gaseous SiF2Br, name: bromodifluorosilyl radical by ωB97X-D3(BJ) -> Hirshfeld partial charge on silicon 0.44 e, Hirshfeld (stockholder) charge of each F atom -0.18 e, Hirshfeld partial charge on bromine -0.07 e, Hirshfeld spin on Si 0.71, Hirshfeld atomic spin population of each F 0.07, Hirshfeld spin on Br 0.16
gaseous SiH2(CF3), name: dihydrido(trifluoromethyl)silicon by ωB97X-D3(BJ) -> Hirshfeld partial charge on silicon 0.27 e, Hirshfeld (stockholder) charge of each H atom -0.05 e, trifluoromethyl group charge (Hirshfeld) -0.16 e, Hirshfeld spin on Si 0.82, Hirshfeld atomic spin population of each H 0.05, Hirshfeld spin on the CF3 fragment 0.08